Simulation summary

| formula | space group | system | method | remark | result |
|---|---|---|---|---|---|
| tetragonal SnGeSi$_4$N$_8$ | I$\bar{4}$, #82 | neutral Sn vacancy (V$_{\mathrm{Sn}}$), 56-atom supercell | PBEsol+SOC | - | net spin moment of the cell 4 μB; largest spin moment on one atom 0.457 μB; largest orbital moment on one atom, in size 0.002 μB |
| rhombohedral Co$_2$Al$_3$ | R$\bar{3}$m, #166 | - | DFT (PBEsol) | - | formation energy -0.22 eV per atom |
| tetragonal Cd$_2$SnGeAs$_4$ | I$\bar{4}$2m, #121 | neutral Cu interstitial defect (Cu$_{\mathrm{i}}$), 32-site supercell, all Δμ = 0 relative to the elemental phases | SCAN+rVV10 | doubtful: it includes the strain energy of another functional's geometry | formation energy 0.79 eV |
| monoclinic CoPd$_2$ | C2/m, #12 | (001) surface plane, 11.9 Å thick film | HSE06 hybrid DFT | - | work function 4.56 eV |
| InAl3P2As2 | P3m1 | - | HSE06 hybrid DFT | - | calculated widest gap near the Fermi level 2.305 eV; calculated gap between filled and empty levels 2.305 eV |
| monoclinic Ge$_5$Si | P2/m, #10 | neutral Ge vacancy (V$_{\mathrm{Ge}}$) (site 1 of 5), supercell size: 72 atoms, chemical potential limit: Si-rich | r2SCAN meta-GGA | doubtful | formation energy 3.01 eV |
| TiAlV2C4 | C2/m | - | r2SCAN meta-GGA | - | density of states within about 0.2 eV of the Fermi level 0.292 states/eV per atom |
| cubic Pt$_7$Cu | Fm$\bar{3}$m, #225 | Cu-site Fe (Fe$_{\mathrm{Cu}}$), substituted fraction x = 1/4 | HSE06 hybrid DFT | doubtful | substitution energy -1.47 eV |
| Ti2Fe3As2 | R3m | - | HSE06 hybrid DFT | - | calculated widest gap near the Fermi level 1.838 eV; calculated gap between filled and empty levels 1.838 eV |
| Pd4CuIn | C2/m | - | r²SCAN+rVV10 | - | calculated band gap 0.00 eV |
| ZnGeTe | P3m1 | - | DFT-LDA | - | density of states within about 0.4 eV of the Fermi level 0.380 states/eV per atom |
| Mg6SiO8 | Fm-3m | Au substituting for Mg, 1 in 12 | DFT (PBEsol) | - | calculated gap between filled and empty levels 0.000 eV |
| monoclinic ordered Sn$_{0.4}$Si$_{0.2}$Ge$_{0.4}$ | C2/m, #12 | (010) surface plane, 3.8 Å thick film | DFT (PBEsol) | - | surface energy 0.59 J/m² |
| monoclinic Hf$_2$ZrNi$_2$Si$_3$ | C2/m, #12 | Ni-site Ag (Ag$_{\mathrm{Ni}}$) (site 1 of 2), substituted fraction x = 1/12 | HSE06 hybrid DFT | - | substitution energy 2.02 eV |
| orthorhombic Au$_3$TaSe$_2$S$_2$ | Cmm2, #35 | - | r2SCAN meta-GGA | - | calculated band gap 0.62 eV |
| orthorhombic ordered Ba$_{0.5}$Sr$_{0.5}$Al | Cmcm, #63 | - | r2SCAN meta-GGA | - | formation energy -0.25 eV per atom |
| orthorhombic CaMgNi$_2$In$_4$ | Amm2, #38 | (010) surface plane, 8.4 Å thick film | HSE06 hybrid DFT | - | density of states within about 0.2 eV of the Fermi level 0.425 states/eV per atom |
| monoclinic In$_3$Al$_2$SbAs$_4$ | Cm, #8 | - | r2SCAN meta-GGA | - | mean distance from Al to its 4 nearest neighbours 2.512 Å |
| ReB2-type ruthenium diboride | - | (10$\bar{1}$0) surface plane, 10.0 Å thick film | r²SCAN+rVV10 | - | work function 5.02 eV |
| ZrPd2Cu | I4/mmm | (100) surface, 3.9 Å film | HSE06 hybrid DFT | doubtful | density of states within about 0.2 eV of the Fermi level 0.764 states/eV per atom |
| Mg2Zn5Te7 | Imm2 | neutral Zn vacancy (site 2 of 3), 28-atom cell | r²SCAN+rVV10 | doubtful: the moment doesn't fit the electron count, so bands are partly filled on this k-mesh | net spin moment of the cell 1.631 μB; largest spin moment on one atom 0.264 μB |
| Nb7ReRh8 | Fmmm | close pair | DFT (PBEsol) | doubtful | interaction energy of the pair (negative for attraction) 0.350 eV |
| orthorhombic Li$_2$B$_2$S$_5$ | Cmcm, #63 | B-site Ge (Ge$_{\mathrm{B}}$), substituted fraction x = 1/8 | r2SCAN meta-GGA | - | substitution energy 1.84 eV |
| hexagonal LiSrP | P$\bar{6}$m2, #187 | (11$\bar{2}$0) surface plane, 4.2 Å thick film | r²SCAN+D4+SOC | - | surface energy 0.71 J/m² |